Simulation summary

intermetallic Li2Ag2Sn (R-3m, #166)
functional: DFT (r2SCAN)
width of the hyperbolic range of photon energy: 0.00 eV
chroma C*: 24
lightness L*: 85
redness a*: -9
yellowness b*: 23
least plasma energy over polarisations: 4.93 eV

beta-GaNi
functional: DFT (r2SCAN)
width of the hyperbolic range of photon energy: 0.00 eV
chroma C*: 7
lightness L*: 72
redness a*: -7
yellowness b*: -2
least plasma energy over polarisations: 7.40 eV